Simulation summary

r2SCAN+rVV10 gives a surface Zr atom (bonded to 6 O, and to N of the adsorbate; 1.2 Å below the adsorbate-free surface's top heavy atom) beside the adsorbed product of the step O-Zr(C5H5)(NMe2)2* → O-Zr(C5H5)(NMeCH2)* + HNMe2 (earlier: ZrCp(NMe2)3 binds at O-H and loses NMe2 as HNMe2) on OH-terminated m-ZrO2(-111) (4.5 bridging OH nm⁻²) (adsorbed at a surface density of 0.75 × 10¹⁴ per cm²) (remark: the product may have lower forms) a smallest bond length d(Zr–O) of 2.10 Å, a Zr-O bond length (max) of 2.30 Å and a length of the Zr-N bond to the adsorbed species of 2.29 Å.